Computed values

Calculations on In substituting for Ga (site 2 of 2) in Ga3Al4BN8 (space group Cm) (1 in 12) with HSE06 yield an a of 9.932 angstrom, a lattice parameter b of 6.159 angstrom, a lattice parameter c of 7.283 angstrom, a doped-site bond distance d_avg, averaged over the 4 nearest neighbours of 2.074 angstrom and a relative change in volume per atom of 1.039 %.